Simulation summary

r²SCAN+rVV10 gives Nb₂SnS₆ [P-3m1] (remark: the magnetic order is undecided) a largest site-resolved magnetic moment of 0.45 μ_B, a magnetisation μ_0M of 0.10 T, a magnitude of the spin polarisation P at the Fermi energy of 80 % and an energy by which FM order is favored over the best competing order of 0.0 meV per magnetic atom.
r²SCANh predicts that VAl₃₈N₃₉ [P31m] has a calculated density of 3.32 g/cm³ and a decomposition energy (negative if stable) of 35 meV per atom.
r²SCAN+U predicts that Au₃Cu₄PbO₁₂ [Im-3] has a volume per atom of 10.5 A^3/atom.
DFT (r2SCAN) predicts that PbBaSi₃O₉ [P-6c2] has a calculated density of 4.68 g/cm³, a decomposition energy (negative if stable) of -3 meV per atom and an atomization energy per atom of 5.85 eV/atom.